Calculated properties

Compound & Case & Functional & Remark & Result \\
\hline
thermal ALD of HfSi on Si-terminated HfSi(210) (axes b < c < a) from Hf(N(CH3)2)3Cp, then SiCl4, then H2 & doses: 10 Pa for 2 s then 100 Pa for 10 s then 100 Pa for 10 s, with 5 s purges & a mean-field microkinetic model on rev-vdW-DF2 (worse than guessing on published processes) & this model missed its lab check; the model has no sink for the precursor's carbon, so any that stays limits growth; some by-products' volatility is assumed; no growth of HfSi, with solid Si3N4 favoured; that may be false, as this functional puts deposition too far uphill; not yet steady & net Hf growth per cycle (300 °C) 0.00 atoms/nm²; net Si growth per cycle (300 °C) 0.010 atoms/nm² \\
dissociation of Al(acac)* into Al* and acac* on Rh(100) & acac: acetylacetonate & r2SCAN+rVV10//rev-vdW-DF2 & this method puts whole depositions too far uphill & reaction energy (each species adsorbed separately) 0.62 eV \\